Compound; Space group; System; Functional; Remark; Result
HfTiVSe6; -; 2D form; DFT-PBEsol; -; work function 5.34 eV
Li2PdBr6; P-31m; -; rVV10; -; bulk modulus 18 GPa
Cd3Zn3Se5Te; P3m1; Ga substituting for Zn (Ga_{Zn}) (site 2 of 3), 1 out of 12; DFT-PBEsol; doubtful: the moment doesn't fit the electron count, so bands are partly filled on this k-mesh; "net spin moment of the cell 0.556 μB; largest spin moment on one atom 0.123 μB"
Mg5BeS3Te3; Cm; -; r2SCAN50; -; median energy of the optical transitions 8.923 eV